{"compound": "CdPbSSe", "space_group": "No. 160", "system": "(11-20) face, film thickness 8.0 Å", "method": "DFT (LDA)", "EA [eV]": 3.68}
{"compound": "HfLa2BaO6", "space_group": "No. 14", "system": "(001) face, film thickness 4.4 Å", "method": "DFT (PBEsol)", "EA [eV]": 1.44}
{"compound": "Bi2Sb4Se6Te3", "system": "sulfur substituting for selenium (S(Se)) (next to 3 Sb) in a sheet, on 1 of 12 sublattice sites", "method": "revTPSS", "remark": "doubtful", "EA [eV]": 4.84}
{"compound": "magnesium antimonate", "space_group": "No. 136", "system": "(100) face, film thickness 7.0 Å", "method": "DFT (r2SCAN)", "EA [eV]": 6.10}
{"compound": "cubic lithium sulfide", "system": "(110) face, film thickness 8.1 Å", "method": "DFT (PBE)", "EA [eV]": 1.80}
{"compound": "WSSe", "space_group": "No. 160", "system": "freestanding sheet, 4-layer slab", "method": "DFT (LDA)", "remark": "doubtful", "EA [eV]": 5.78}
{"compound": "antimony selenide", "space_group": "No. 62", "system": "freestanding sheet, 2-layer slab", "method": "PBE+D3", "EA [eV]": 4.50, "expt.": "Sb2Se3 (Pnma): electron affinity 4.15 eV"}
{"compound": "AgLi4Cl5", "space_group": "No. 139", "system": "(100) face, film thickness 7.5 Å", "method": "LAK", "EA [eV]": 2.91}
{"compound": "ZnCdBr4", "space_group": "No. 12", "system": "freestanding sheet, 1 layer thick", "method": "PBE+D3", "EA [eV]": 3.86}
{"compound": "tungsten disulfide", "system": "freestanding sheet", "method": "RPBE", "EA [eV]": 3.88}
{"compound": "aluminum arsenide", "system": "(110)-cut slab, thickness of about 14 Å, with substitution of the outermost As by Sb", "method": "DFT (PBEsol)", "EA [eV]": 4.53}
{"compound": "Sc4AlN5", "space_group": "I4/mmm", "system": "(110) surface, 6.7 Å film", "method": "DFT (PBE)", "EA [eV]": 3.04}
{"compound": "CuPt-ordered AlGaAs2", "space_group": "R3m", "system": "(11-20) surface, 6.0 Å film", "method": "DFT (PBE)", "EA [eV]": 4.92}
{"compound": "HZO", "space_group": "No. 11", "system": "(010) face, film thickness 7.2 Å", "method": "DFT (LDA)", "EA [eV]": 2.81}
{"compound": "InGaS2", "space_group": "R3m", "system": "sheet, 1 layer", "method": "PBE+D3(BJ)", "remark": "doubtful", "EA [eV]": 4.54}
{"compound": "boron nitride", "space_group": "No. 42", "system": "freestanding sheet, 2-layer slab", "method": "PBE0@PBE", "EA [eV]": 0.74, "expt.": "BN (cubic, F-43m): electron affinity -0.3 eV"}
{"compound": "β-silicon nitride", "system": "(0001) face, film thickness 7.3 Å", "method": "DFT (PBE)", "EA [eV]": 3.82, "expt.": "Si3N4 (amorphous): electron affinity 2.1 eV"}
{"compound": "Ga3In2As5", "space_group": "No. 5", "system": "(100) face, film thickness 13.8 Å", "method": "DFT (PBEsol)", "EA [eV]": 3.89}
{"compound": "vacancy-ordered double perovskite cesium hexachlorostannate", "space_group": "No. 225", "system": "(111) face, film thickness 18.6 Å", "method": "DFT (r2SCAN)", "EA [eV]": 3.84}
{"compound": "Si2GeSn", "space_group": "No. 156", "system": "(11-20) face, d_slab = 6.1 Å, hydrogen termination", "method": "DFT (r2SCAN)", "EA [eV]": 3.13}
{"compound": "B2NP", "space_group": "P3m1", "system": "(11-20) surface, 10.1 Å film", "method": "DFT (PBEsol)", "EA [eV]": 4.19}
{"compound": "InScN2", "space_group": "No. 166", "system": "(10-10) face, film thickness 3.7 Å", "method": "WC", "EA [eV]": 3.79}
{"compound": "Sn2GeSe6", "space_group": "No. 12", "system": "freestanding sheet, 1 layer thick", "method": "PBE+D3(BJ)", "EA [eV]": 5.41}
{"compound": "GaAlP2", "space_group": "P3m1", "system": "(11-20) surface, 7.8 Å film", "method": "HSE06@PBE", "EA [eV]": 3.51}
{"compound": "Al2NP", "space_group": "P3m1", "system": "(11-20) surface, 15.7 Å film", "method": "PW91", "EA [eV]": 4.27}
{"compound": "Rb2K3Cl5", "space_group": "C2/m", "system": "(010) surface, 5.3 Å film", "method": "PBE0@PBE", "EA [eV]": 0.76}
{"compound": "B3As2Sb", "space_group": "P3m1", "system": "(11-20) surface, 3.5 Å film", "method": "HSEsol", "EA [eV]": 3.88}
{"compound": "monoclinic gallium telluride", "system": "freestanding sheet, 1 layer thick", "method": "PBE+D3", "EA [eV]": 3.50}
{"compound": "PbSiGe2", "space_group": "No. 160", "system": "(11-20) face, film thickness 4.2 Å", "method": "DFT (PBEsol)", "EA [eV]": 4.42}
{"compound": "WMo3SSe7", "space_group": "Cm", "system": "sheet, 2 layers", "method": "DFT (PBE)", "remark": "doubtful", "EA [eV]": 4.05}
{"compound": "rutile vanadium dioxide", "space_group": "No. 136", "system": "(001) face, film thickness 5.6 Å", "method": "PBE+U", "EA [eV]": 4.95}
{"compound": "GeSiO4", "space_group": "P2/c", "system": "(001) surface, 9.3 Å film", "method": "DFT (PBE)", "EA [eV]": 4.31}